Simulation summary

Ca₅Pt₉Si₄ in R3̄m by DFT-r2SCAN → E_form -1.04 eV atom⁻¹
NiPt(BO3)2 in R-3 by DFT-PBE → E_form -1.46 eV atom⁻¹
K2SrCr2O8 in R-3m by r2SCAN+rVV10 → cell volume per atom 14.5 Å^3/atom
BHS₂ in P2₁/c, spin-unpolarized by r2SCAN+rVV10 → calculated Eg (direct) 3.17 eV
Tl₂HgO₂ in C2/m by r2SCAN+rVV10 → modulus of rigidity (G) 11 GPa, Young's modulus 29 GPa
SrPdPF in P4/nmm by DFT-PBE → ρ_calc 5.45 g/cm3, energy above the lowest-energy combination of other phases 59 meV/atom, cohesion energy 4.43 eV atom⁻¹, DOS at the Fermi level 0.38 per eV per atom
RbMgAuS2 in Cmme by HSEsol → cell volume per atom 25.2 Å^3/atom
Na₂Lu₅Au₃O₁₀ in R3̄m by DFT-HSE06 → calculated bandgap 3.60 eV
TlSrFe4O7 in R3m by DFT-r2SCAN → ρ_calc 5.43 g/cm3, cohesion energy 4.99 eV atom⁻¹
TiVBr6 in P42/m by r2SCAN+U+rVV10 → cell volume per atom 29.2 Å^3/atom
Tb₆Co₂Ga in Immm by DFT-r2SCAN → cell volume per atom 24.5 Å^3/atom
NaBC in P6₃/mmc by DD-RSH-CAM → calculated DD-RSH-CAM minimum direct gap minus fundamental gap 0.25 eV